Simulation summary

* cyclo[CCHCHCHCH] adsorbed on Si-terminated PtSi(011) (axes b < a < c) precovered with 12.7 Pt per nm², 1.58 nm² cell: RPBE//rev-vdW-DF2 (remark: the same calculation in rev-vdW-DF2 missed its lab check on clean surfaces; the surface itself rearranges; the layer rearranges into a lower form than its reference; an adsorbed state may be short-lived; the layer is metastable) ΔEf [CH4(g)/H2(g) reference] 7.19 eV, adsorption energy relative to that on the clean surface (positive = destabilized) 0.65 eV
* RuCl2 on the Al/Ru-terminated (110) surface of RuAl: rev-vdW-DF2 (remark: this method missed its lab check) energy of formation from Ru(s), HCl(g) and H2(g) -1.30 eV
* Ga vacancy (V_Ga) near the heterojunction of pseudomorphic In0.5Ga0.5As with InP(001), 2.3 Å into the In0.5Ga0.5As from interface 1, at a site bonded to 4 As, Fermi level at the VBM of In0.5Ga0.5As, against α-Ga: r2SCAN (remark: one site in one model; the defect moves or rebonds away from this site; not checked against measurements) formation energy, charge state +3 3.67 eV
* CH2 adsorbed on ethylbenzene-precovered Ru(0001) (1.3 PhEt/nm²), 1.59 nm² cell, PhEt: ethylbenzene: RPBE//rev-vdW-DF2 (remark: the same calculation in rev-vdW-DF2 missed its lab check on clean surfaces) ΔEf [CH4(g)/H2(g) reference] 1.01 eV
* COOH* on (CH3)3CN-precovered Mo(321), 3.0 (CH3)3CN nm⁻², supercell area of 1.67 nm²: r2SCAN+rVV10//rev-vdW-DF2 (remark: the same calculation in rev-vdW-DF2 missed its lab check on clean surfaces; the layer rearranges into a lower form than its reference; the search may have missed a lower arrangement of the layer) ΔEf (vs. H2O(g), CH4(g), H2(g)) 0.74 eV
* substitutional N on the O site near the interface of SiO2 on the polar faces of Al0.25Ga0.75N, 5.5 Å into the amorphous SiO2 from interface 2, the N face, (000-1), of Al0.25Ga0.75N against SiO2, at a site bonded to 2 Si, Fermi level at the VBM of Al0.25Ga0.75N, against N2 molecules and O2 molecules: HSE06 (remark: one site in one model; not converged with the cell's size; not checked against measurements) formation energy, charge state +2 1.63 eV
* cyclo[C(CH2CH3)(SiH)CHCHCHCH] adsorbed on Co/Si-terminated CoSi2(110): r2SCAN+rVV10//rev-vdW-DF2 (remark: the same calculation in rev-vdW-DF2 missed its lab check) ΔEf (vs. CH4(g), SiH4(g), H2(g)) 6.39 eV
* In replacing Hf near the interface of an amorphous HfO2 layer on amorphous InGaZnO4, depth 0.4 Å in a-HfO2 from interface 1, CN(O) = 6, EF at the a-InGaZnO4 VBM, chemical potentials from tetragonal In and hcp Hf: HISS (remark: one site in one model; not converged with the cell's size; a hybrid's energy for a metal is a doubtful reference; not checked against measurements) formation energy, charge state 0 8.03 eV, formation energy, charge state -1 9.50 eV
* adsorbed SiH3SiHSiH3 on the silicon-terminated (111) surface of C54-phase TiSi2 already bearing 15.4 fluorine adatoms per square nanometer, supercell area of 1.36 nm²: rev-vdW-DF2 (remark: this method missed its lab check on clean surfaces; the surface itself rearranges; the layer rearranges into a lower form than its reference; the layer has a lower arrangement that the search missed; may include a further rebuilding of the surface) ΔEf [SiH4(g)/H2(g) reference] 0.29 eV, adsorption energy relative to that on the clean surface (positive = destabilized) 1.02 eV
* atomic P adsorbed on Al/Cu-terminated θ-CuAl2(101): optB88-vdW//rev-vdW-DF2 (remark: the same calculation in rev-vdW-DF2 missed its lab check) ΔEf [PH3(g)/H2(g) reference] -0.75 eV
* CHCHCC adsorbed on Rh(100): RPBE//rev-vdW-DF2 (remark: the same calculation in rev-vdW-DF2 missed its lab check) ΔEf [CH4(g)/H2(g) reference] 5.35 eV
* SiH3SiHSiH3 adsorbate on tetragonal MoSi2(112) (Si termination) precovered with N(CH3)2 at 4.0 nm⁻², supercell area of 1.24 nm²: rev-vdW-DF2 (remark: this method missed its lab check on clean surfaces) ΔEf [SiH4(g)/H2(g) reference] -0.01 eV, adsorption energy relative to that on the clean surface (positive = destabilized) 1.07 eV
* interstitial O defect in the near-interface region of a SiO2/4H-SiC(11-20) stack, a-SiO2, 0.0 Å from interface 1, bonding 3 Si (charge +2) / 2 Si (charge -2), EF = Ev of 4H-SiC, vs. the O2 molecule: HSE06 (remark: one site in one model; not checked against measurements) formation energy, charge state 0 -0.87 eV
* CH/NiAl(110) adsorption system (Al/Ni-terminated, 5.3 Al(CH3)/nm² preadsorbed), supercell area of 0.94 nm²: rev-vdW-DF2 (remark: this method missed its lab check on clean surfaces) ΔEf [CH4(g)/H2(g) reference] 1.49 eV, adsorption energy relative to that on the clean surface (positive = destabilized) 0.05 eV
* HfCp(NH)Cl adsorbed on Hf/N-terminated HfN(100): r2SCAN+rVV10//rev-vdW-DF2 (remark: the same calculation in rev-vdW-DF2 missed its lab check) E_f [Hf(s)/CH4(g)/HCl(g)/NH3(g)/H2(g) references] 0.36 eV
* germanium vacancy (V_Ge) near the interface of SiO2 with (001)-oriented Si0.5Ge0.5 biaxially strained to match silicon, 2.0 Å into the Si0.5Ge0.5 from interface 2, site bonded to 1 Ge + 3 Si, EF at the Si0.5Ge0.5 VBM, vs. Ge: HISS (remark: one site in one model; the defect moves or rebonds away from this site; not converged with the cell's size; not checked against measurements) formation energy, charge state +2 4.10 eV, formation energy, charge state +1 3.50 eV